Q: What does HSE06 give for Hg substituting for Ga (4-fold site) in La2Pd4Ga3Si [C222] (1 in 9)?
A: The mean density of states in a window of roughly ±0.4 eV centred on E$_{F}$ is 0.447 states/eV per atom.